* methylated amorphous SiO2 (a model of SiOCH), with 2.8 Si-CH3 and 1.4 OH per nm², H2 adsorbed on a full inhibitor layer of butyltrihydroxysilane (bound by Si(nBu)(OH)3 → SiC4H11O3* + H*; 2.8 per nm²), 1.45 nm² cell: rev-vdW-DF2//r2SCAN+rVV10 (remark: r2SCAN+rVV10 missed its lab check on layers' densities and losses; one patch of a glass that a learned potential made; the slab may have a lower form) molecular E_ads, negative for exothermic adsorption -0.10 eV
* bare W(110), reaction MoF6 → MoF5* + F* at a full inhibitor layer of butanethiol (bound by BuSH → C4H9S* + ½ H2; 6.1 per nm²), less one molecule per cell,, 1.48 nm² cell: r2SCAN+rVV10 (remark: an unconfirmed saddle; the inhibitors move aside, over an unknown barrier; the reference layer relaxed to a lower form) QTAIM charge of the reacting W atom at the transition state 0.02 e, QTAIM charge of the reacting Mo atom at the transition state 1.90 e, QTAIM charge of the reacting F atom at the transition state -0.75 e
* clean TiN(100) surface, reaction C2F3O2* → CF3* + CO2 at a full inhibitor layer of CF3COOH (bound by CF3COOH → C2O2F3* + ½ H2; 5.6 per nm²), 1.78 nm² supercell: rev-vdW-DF2//r2SCAN+rVV10 (remark: r2SCAN+rVV10 missed its lab check on layers' densities and losses) reaction energy before product desorption 1.94 eV, reaction energy ΔE, products fully separated 2.18 eV, gaseous product desorption energy 0.24 eV
* bare Ru(10-10) slab, reaction [C5H14NSi]* + Ru(EtCp)2 → EtCp* + [C5H14NSi]Ru(EtCp)* (Ru(EtCp)2 = bis(ethylcyclopentadienyl)ruthenium) at a full inhibitor layer of (dimethylamino)trimethylsilane (bound by SiMe3(NMe2) → SiC5H14N* + ½ H2; 2.2 per nm²), 0.92 nm² periodic slab, gas held at 10 Pa: transition-state theory on optB88-vdW//r2SCAN+rVV10 (remark: not checked against measurements; from a constrained structure, not a true saddle; its electronic state is in doubt; r2SCAN+rVV10's magnetism here may be an artefact; with estimated vibrations) log10 of the surface reaction rate constant relative to the adsorbed state, k in s⁻¹, T = 250 °C -31.8
* bare Cu(111) slab, (cyclopentadienyl)tris(dimethylamido)hafnium adsorbed on a full inhibitor layer of (dimethylamino)dimethyl(octyl)silane (bound by SiMe2(nOct)(NMe2) → SiC12H28N* + ½ H2; 1.3 per nm²), less one molecule per cell,, 1.48 nm² supercell: transition-state theory on r2SCAN+rVV10 (remark: not checked against measurements; with estimated vibrations) Arrhenius activation energy E_a,des for desorption of the intact molecule, T = 250 °C 1.31 eV, lg(A/s⁻¹) for desorption of the undissociated molecule, T = 250 °C 19.1, log10 of the molecular desorption rate constant in s⁻¹ at 150 °C 3.4, log10 of the molecular desorption rate constant in s⁻¹ at 250 °C 6.5, log10 of the molecular desorption rate constant in s⁻¹ at 350 °C 8.5
* amorphous HfO₂ surface bearing 6.7 OH groups per nm², reaction O-H* + Hf(NMe2)4 → O-Hf(NMe2)3* + HNMe2 (Hf(NMe2)4 = tetrakis(dimethylamido)hafnium) at a full inhibitor layer of butyl(dimethylamino)dimethylsilane (bound by SiMe2(nBu)(NMe2) + H* → SiC6H15* + C2H7N; 2.5 per nm²), 1.19 nm² periodic slab, gas held at 10 Pa: transition-state theory on optB88-vdW//r2SCAN+rVV10 (remark: not checked against measurements; a surface atom is drawn up, over an unknown barrier; an unconfirmed saddle; one patch of a glass that a learned potential made; the separated products may be too high; with estimated vibrations) lg(r_net / s⁻¹) per site, competing pathways excluded, T = 150 °C -26.9, lg(r_net / s⁻¹) per site, competing pathways excluded, T = 250 °C -22.8, lg(r_net / s⁻¹) per site, competing pathways excluded, T = 350 °C -20.0
* hydroxylated monoclinic ZrO2(-111), with 4.5 bridging OH per nm², carrying the product of O-H* + Ru(cymene)(chd) → O-Ru(cymene)(chd·H)*, reaction Ru(cymene)(chd·H)* + H2 → RuH(cymene)* + chd·H2, 1.33 nm² supercell: rev-vdW-DF2//r2SCAN+rVV10 (remark: not checked against measurements) adsorbed-product state energy with respect to the isolated reactants 0.57 eV, ΔE_r for non-interacting reactants going to non-interacting products 1.47 eV, gaseous product desorption energy 0.90 eV